DFT results

K4AuBr2Cl (P2/m) by PBEsol → volume 34.3 Å³/atom
CoRuNi2Si2 (Pmn2_1) by r2SCAN → volume 11.5 Å³/atom
Ce2Ru2Al (Cmce) by PBEsol → volume 19.6 Å³/atom
In2Al5GaTe4S4 (Cm) by rVV10 → volume 27.9 Å³/atom
Ni2SnS4 (Fd-3m) by HSE06 → volume 18.0 Å³/atom
Cs2KMoBr3Cl3 (Fmm2) by PBEsol → volume 33.1 Å³/atom
NaAuC2 (P4/mmm) by HSEsol → volume 18.0 Å³/atom
Li4BaSrO4 (C2/m) by PBEsol (remark: doubtful) → volume 12.7 Å³/atom